tetragonal Pd$_3$Ni$_4$Ge$_4$Si (I4mm, no. 107), +1% biaxial strain in the (001) plane by LAK -> DOS within ~0.4 eV of E$_F$ 0.387 states/eV per atom
4H-SiC (P63mc), -1.6% biaxial strain in the (0001) plane by GFN1-xTB (tight binding) -> m$_h$* (harmonic average over directions) 1.033 mₑ, elastic strain energy 9.107 meV per atom, average in-plane stress (σ$_{xx}$ + σ$_{yy}$)/2 (tensile > 0) -8.280 GPa; vs experiment: unstrained SiC (4H, P63mc): hole mass = 1 m_e (300 K)
C49 hafnium disilicide by LDA -> DOS within ~0.2 eV of E$_F$ 0.208 states/eV per atom
mcconnellite (cuprous chromite), at 6 GPa by PBE -> DOS within ~0.2 eV of E$_F$ 0.602 states/eV per atom, average Fermi velocity 3.000 10⁵ m/s, spin polarization ratio near the Fermi energy 53.02 %